[HSE06 hybrid DFT] GeSi15 in R3, No. 146, neutral missing silicon atom (v_Si) (site 1 of 7), 32-atom supercell, Si-rich conditions (remark: doubtful: it includes the strain energy of another functional's geometry): E_form = 2.56 eV
[r2SCAN+rVV10] Ca2NbN3 in Cmc21, neutral H interstitial, 36-atom cell: total magnetic moment per cell = 1 μ_B, largest single-site spin moment (m_max) = 0.176 μ_B
[r2SCAN meta-GGA] Mg3Pd4Y in P4/mmm, No. 123, scandium substituting for yttrium (Sc_Y), on 1 of 4 sublattice sites: lattice parameter a = 4.622 Å, cell parameter along the c axis = 6.381 Å, average bond length at the dopant site (14 nearest neighbors) = 2.975 Å, ΔV_atom/V_atom = -1.448 %
[HISS+SOC] Hf2ZnIn, (110) film, about 8 Å thick, with Ga for the outermost In: calculated bandgap = 0.00 eV
[HSE06 hybrid DFT] Mo5N8Ta2W in P3m1, No. 156: average DOS within approximately ±0.4 eV of the Fermi level = 0.279 states/eV per atom
[r2SCAN meta-GGA] (001)-oriented CoNi surface in Pnma, No. 62, 9.9 Å thick layer: mean nearest-neighbour (NN) spacing = 2.408 Å, film thickness (nucleus to nucleus) = 8.617 Å, separation of the closest pair of atoms = 2.379 Å
[r2SCAN meta-GGA] irarsite (AsIrS) in P213, No. 198: B0 = 182 GPa
[HISS] (010)-oriented SSe2Te2Zn5 surface in Cm, No. 8, 4.1 Å thick layer: CBM depth below vacuum = 2.77 eV
[DFT (PBEsol)] wolframite-type GaO4Ta, gadolinium substituting for tantalum (Gd_Ta), on 1 of 4 sublattice sites: ΔE_sub = 4.02 eV
[AM05] LuAG (Al5Lu3O12) (remark: doubtful: it includes the strain energy of another functional's geometry): ΔHf = -3.25 eV/atom
[r2SCAN meta-GGA] V3W in Fm-3m, No. 225, neutral missing vanadium atom (Va_V) (next to 8 V), periodic cell with 32 atoms: average nearest-neighbor outward relaxation at the defect site = -0.043 Å, maximum atomic displacement in the host lattice = 0.043 Å
[PBEsol+DMFT] TlFeBr3 in Pnma, (001) surface, 22.6 Å film: largest screened d-shell local moment in the paramagnetic phase = 3.883 μ_B, instantaneous d-shell moment (maximum over sites) = 3.899 μ_B
[BEEF-vdW] (100)-oriented Ga3N2P surface in Imm2, No. 44, 10.2 Å thick layer (remark: doubtful: it includes the strain energy of another functional's geometry): surface energy = 0.94 J m⁻²
[r2SCAN meta-GGA] InIr2Sc4 in R-3m, No. 166, platinum substituting for iridium (Pt_Ir), on 1 of 8 sublattice sites: lattice parameter a = 4.666 Å, cell parameter along the c axis = 22.31 Å, average bond length at the dopant site (11 nearest neighbors) = 2.984 Å, ΔV_atom/V_atom = 0.447 %
[r2SCAN+D3(BJ)-ATM] Ge4Si3Sn7 in Cm, No. 8, arsenic substituting for germanium (As_Ge) (next to 3 Ge and 1 Sn), on 1 of 12 sublattice sites: ΔE_sub = 0.34 eV
[DFT (PBEsol)] stannite Cu2CdSnSe4 in I-42m, Mn substituting for Sn, 1 in 4: ΔE_sub = 0.57 eV
[HSE06 hybrid DFT] (010)-oriented Ge5Si surface in P21/m, No. 11, 4.0 Å slab, dangling bonds saturated with H: CBM depth below vacuum = 2.58 eV
[r2SCAN meta-GGA] Br5ClPdTl2 in I4mm, No. 107: cell volume per atom = 29.7 Å³ per atom
[GAM] Zr3Mn2Zn in P4/mmm, (101) surface, 12.1 Å film: total magnetic moment per atom = 0.49 Bohr magnetons per atom
[PET-MAD-S 1.6 (machine-learned potential)] InGaSb2 in Pmn21: cell volume per atom = 31.9 Å³ per atom
[HSE06 hybrid DFT] CrP8Ti in C2, No. 5 (remark: doubtful): calculated bandgap = 0.00 eV
[DFT (PBEsol)] GeO6Si2 in C2, No. 5: mixing enthalpy with respect to P3221 SiO2 and P3221 GeO2 = 10.22 meV/atom
[TASK] (100)-oriented CuPdSc surface in Cmcm, No. 63, 8.5 Å thick layer: average DOS within approximately ±0.2 eV of the Fermi level = 0.538 states/eV per atom
[PET-MAD-S 1.6 (machine-learned potential)] HfSnS2 in R-3m: cell volume per atom = 23.6 Å³ per atom
[r2SCAN meta-GGA] AsIn8P7 in Pmmm, No. 47, ruthenium substituting for indium (Ru_In) (site 1 of 4), on 1 of 16 sublattice sites: lattice parameter a = 3.870 Å, b-axis lattice constant = 7.830 Å, cell parameter along the c axis = 11.03 Å, average bond length at the dopant site (6 nearest neighbors) = 2.438 Å, ΔV_atom/V_atom = -0.547 %
[r2SCAN meta-GGA] AsMo2P in Pmc21, No. 26: average DOS within approximately ±0.4 eV of the Fermi level = 0.578 states/eV per atom, VRH shear modulus G = 100.3 GPa, VRH Young's modulus = 255.0 GPa, mixing enthalpy with respect to Pnma MoAs and Pnma MoP = 21.64 meV/atom, VRH Poisson's ratio = 0.271, polycrystalline longitudinal sound velocity = 6.310 km s⁻¹
[r2SCAN meta-GGA] Al3BiGaP3 in Cm, No. 8: lattice parameter a = 6.920 Å, b-axis lattice constant = 3.991 Å, cell parameter along the c axis = 13.27 Å, theoretical density = 4.101 g/cm³, mean nearest-neighbour (NN) spacing = 2.412 Å, Bi–neighbour distance averaged over the 4 closest atoms = 2.639 Å
[AM05] Mg4RhGa in I4/mcm, Cd substituting for Ga, 1 in 4 (remark: doubtful: it includes the strain energy of another functional's geometry): ΔE_sub = 0.24 eV
[WC] Ta3Al2 in P4/mbm, (100) surface, 10.4 Å film: vacuum work function = 4.37 eV
[BEEF-vdW] CdS7Zn6 in C2, No. 5, antimony substituting for zinc (Sb_Zn) (site 3 of 3), on 1 of 12 sublattice sites (remark: doubtful): total magnetic moment per cell = 0.499 μ_B, largest single-site spin moment (m_max) = 0.140 μ_B
[DFT (PBEsol)] (010)-oriented Au3In2Sb surface in Cmcm, No. 63, 7.4 Å thick layer (remark: doubtful): average DOS within approximately ±0.2 eV of the Fermi level = 0.541 states/eV per atom
[MACE-MPA-0 (machine-learned potential)] HgSe2Zn in P-4m2, No. 115, neutral mercury on the selenium site (Hg_Se), 32-atom supercell, referenced to the pure elements: E_form = 2.05 eV